DFT results

Crystal	Case	Method	Remark	Interlayer sliding barrier for sliding away from AbbA BaaB stacking [meV per unit cell]	Sliding barrier per area (out of AbbA BaaB stacking) [meV/Å²]	Sliding barrier out of AbbA CbbC stacking [meV per unit cell]
antiparallel bilayer of GaSe-type AlSe on GaSe sliding from AbbA BaaB to AbbA CbbC stacking	stacking listed bottom to top, anions in uppercase, layers strained to a common in-plane lattice constant	r2SCAN+rVV10	not checked against measurements	13.71	1.128	11.17